Q: What does r2SCAN give for Cs2Pd2PtS4 (Fmmm)?
A: The heat of formation is -0.91 eV atom⁻¹.

Task: estimate the r²SCAN+rVV10 result for CoRhFe2 (Cmmm, orthorhombic) (remark: doubtful: it includes the strain energy of another functional's geometry).
Answer: heat of formation -0.18 eV atom⁻¹

Task: estimate the PBE result for ZnSnN2 (R3m) (remark: doubtful: it includes the strain energy of another functional's geometry).
Answer: heat of formation 0.17 eV atom⁻¹

Task: estimate the r2SCAN result for AlTaZrC (P-3m1, trigonal) (remark: doubtful: it includes the strain energy of another functional's geometry).
Answer: heat of formation -0.66 eV atom⁻¹

Task: estimate the r2SCAN result for ordered Ba0.5Sr0.5NbO3 (P4/mmm, tetragonal).
Answer: heat of formation -3.11 eV atom⁻¹

Task: estimate the PBE result for Sc2MgSi2 (P4mm, tetragonal).
Answer: heat of formation -0.05 eV atom⁻¹

Q: What does MACE-MPA-0 (machine-learned potential) give for ordered PbZr0.5Ti0.5O3 (I4mm, tetragonal)?
A: The heat of formation is -2.51 eV atom⁻¹.

Q: What does SevenNet-l3i5 (machine-learned potential) give for ordered Mg0.25Cd0.5Zn0.25S (P3m1, trigonal)?
A: The heat of formation is -0.86 eV atom⁻¹.